Sc2Pt2In3Al in Cm | DFT (r2SCAN) | electrons per atom (filled shells, Sc 3d) 1.7 | band centre from the Fermi level (filled shells, Sc 3d) -1.96 eV | electrons per atom (filled shells, Pt 5d) 9.0 | band centre from the Fermi level (filled shells, Pt 5d) -3.81 eV | electrons per atom (filled shells, In 5s) 1.1 | band centre from the Fermi level (filled shells, In 5s) -6.25 eV
Cu3 F3 Mo1 O3 in #146 | DFT (r2SCAN) | electron mass (in the ab plane) 1.0 m_e | electron mass (along c) 3.9 m_e
NH4AlCl4 in I41/a | r2SCAN+rVV10 | volume 17 Å³/atom
In5 Se8 Tl1 in #12 | r2SCAN+rVV10 | mean Bader basin volume (Tl) 33.0 Å³ | mean Bader basin volume (In) 17.8 Å³ | mean Bader basin volume (Se) 31.8 Å³
Nb2 Ti2 Zr1 in #13 | DFT (r2SCAN) | mean Bader charge (Zr) 0.55 e | mean Bader charge (Ti) 0.60 e | mean Bader charge (Nb) -0.88 e
CaMnOSe in Cmc21 | DFT (r2SCAN) | Neel temperature 197 K | mean field temperature 576 K | Curie Weiss temperature -626 K | magnon bandwidth 59 meV | fastest magnon speed 23 km/s
SrMg3In9 in C2/m | DFT (r2SCAN) | formation energy -0.2 eV/atom
Au3 Ga4 La2 Mg1 in #115 | DFT (r2SCAN) (remark: metallic, and in good metals electrons carry most of the heat) | bulk over shear modulus 2.42 | longitudinal sound speed 3.90 km/s | transverse sound speed 2.01 km/s | mean sound speed 2.25 km/s | Debye temperature 242 K | minimum lattice thermal conductivity 0.58 W/(m K)
Sc2Cu7 in R-3m | DFT (r2SCAN) | absorption of a small sphere in water (400 to 700 nm) 23 μm²/μm³ | absorption of a small sphere in water (700 to 1350 nm) 4.5 μm²/μm³
tr6-calcium disilicide | DFT (r2SCAN) | interband ε2 (3 eV) 15 | interband ε2 (5 eV) 9.4
Ga1 Pd4 Ti1 Zn2 in #123 | DFT (r2SCAN) | bulk modulus 165 GPa
MnCu7 in Fm-3m | DFT (r2SCAN) | mean Bader basin volume (Mn) 11.0 Å³ | mean Bader basin volume (Cu) 12.0 Å³